DFT results

- wurtzite AlN (P63mc), Be on Al's site next to Si on Al's site, charge +1, spin 1/2, about Cs symmetry, nucleus: Be with 3 N at 1.70 to 1.78 Å, part of the defect, 2.59 Å from the atom with the most spin: HSE06 isotropic ⁹Be hyperfine coupling a 1.60 MHz, axial ⁹Be hyperfine coupling b (A∥ = a + 2b) -0.63 MHz, quadrupole coupling eQVzz/h of ⁹Be 2.03 MHz, field-gradient asymmetry η 0.28, net spin on the atom (in its Voronoi cell) 0.010 electrons, net s spin on the atom (in its PAW sphere) -0.001 electrons
- 4H-SiC (P63mc), Be on Si's site next to Be on Si's site, 4H polytype, charge -1, spin 1/2, on the hexagonal site of Si and the hexagonal site of Si, about C1 symmetry, nucleus: Be with 3 C at 1.80 to 1.81 Å, part of the defect, 3.86 Å from the atom with the most spin: r2SCAN on HSE06 geometries isotropic ⁹Be hyperfine coupling a -0.27 MHz, axial ⁹Be hyperfine coupling b (A∥ = a + 2b) -0.20 MHz, quadrupole coupling eQVzz/h of ⁹Be 2.02 MHz, net spin on the atom (in its Voronoi cell) -0.004 electrons